Formula & Symmetry & Functional & Formation enthalpy [eV atom⁻¹] \\
\hline
Ga$_{4}$In$_{3}$CdZn$_{4}$ & I4mm & vdW-DF3-opt2 & 0.05 \\